We ran r2SCAN on neutral silver on the zirconium site in ScZrIrAg (F-43m) (calculated in a cell of 32 atoms) and found that its average outward displacement of the defect's nearest neighbors is 0.075 Å and its maximum change in position of a host atom is 0.164 Å.
We ran r2SCAN on the neutral tungsten vacancy (site 3 of 3) in W3Rh5 (Amm2) (calculated in a cell of 32 atoms) and found that its average outward displacement of the defect's nearest neighbors is -0.017 Å and its maximum change in position of a host atom is 0.119 Å.
We ran r2SCAN on the neutral iron vacancy (site 2 of 4) in MgTa3Fe8 (P3m1) (calculated in a cell of 36 atoms) (remark: doubtful: a label or description may not fit the structure that was computed) and found that its average outward displacement of the defect's nearest neighbors is -0.095 Å.
When neutral platinum on the arsenic site in CaPtAs (P-6m2) (calculated in a cell of 24 atoms) is calculated with r2SCAN, the average outward displacement of the defect's nearest neighbors is 0.141 Å and the maximum change in position of a host atom is 0.141 Å.
When a neutral Pt vacancy in Sr6RhPt (P-31c) (32-atom cell) is calculated with r2SCAN, the average outward displacement of the defect's nearest neighbors is 0.089 Å and the maximum change in position of a host atom is 0.089 Å.
When the neutral carbon vacancy (next to 1 Nb and 5 Ta) in Ta3NbV2C6 (P4mm) (calculated in a cell of 48 atoms) is calculated with r2SCAN, the average outward displacement of the defect's nearest neighbors is 0.049 Å and the maximum change in position of a host atom is 0.112 Å.
We ran r2SCAN on the neutral magnesium vacancy (14-fold site) in Mg5AgZn2 (Fmmm) (calculated in a cell of 32 atoms) and found that its average outward displacement of the defect's nearest neighbors is -0.038 Å and its maximum change in position of a host atom is 0.163 Å.
We ran r2SCAN on the neutral calcium vacancy in Ca2Pd3AgSb4 (P-4m2) (calculated in a cell of 30 atoms) and found that its average outward displacement of the defect's nearest neighbors is 0.000 Å and its maximum change in position of a host atom is 0.120 Å.
When neutral iridium on the gallium site (site 1 of 2) in MgScIr4Ga2 (P4/mmm) (calculated in a cell of 32 atoms) is calculated with r2SCAN, the average outward displacement of the defect's nearest neighbors is 0.014 Å and the maximum change in position of a host atom is 0.017 Å.
We ran r2SCAN on the neutral molybdenum vacancy (next to 6 Nb and 2 Ti) in TiNb5Mo6 (Immm) (calculated in a cell of 24 atoms) and found that its average outward displacement of the defect's nearest neighbors is -0.034 Å and its maximum change in position of a host atom is 0.046 Å.
We ran r2SCAN on neutral gallium on the boron site in Ga4BAs5 (R3m) (calculated in a cell of 70 atoms) and found that its average outward displacement of the defect's nearest neighbors is 0.252 Å and its maximum change in position of a host atom is 0.255 Å.
We ran r2SCAN on a neutral Sc-on-Hf antisite in Sc3HfSn2C2 (P3m1) (32-atom cell) and found that its average outward displacement of the defect's nearest neighbors is 0.033 Å and its maximum change in position of a host atom is 0.033 Å.
We ran r2SCAN on neutral zirconium on the palladium site (site 2 of 5) in ZrPd14In (P4/mmm) (calculated in a cell of 32 atoms) and found that its average outward displacement of the defect's nearest neighbors is -0.008 Å and its maximum change in position of a host atom is 0.012 Å.
When the neutral silver vacancy (site 2 of 3) in Ni6AuAg3In2 (P3m1) (calculated in a cell of 36 atoms) is calculated with r2SCAN, the average outward displacement of the defect's nearest neighbors is -0.040 Å and the maximum change in position of a host atom is 0.149 Å.
When a neutral Br vacancy in La5Sn3Br (P63/mcm) (36-atom cell) is calculated with r2SCAN, the average outward displacement of the defect's nearest neighbors is -0.112 Å and the maximum change in position of a host atom is 0.135 Å.
We ran PBEsol on the neutral manganese vacancy in Nb6MnAl (Pm-3) (calculated in a cell of 32 atoms) and found that its average outward displacement of the defect's nearest neighbors is 0.056 Å and its maximum change in position of a host atom is 0.061 Å.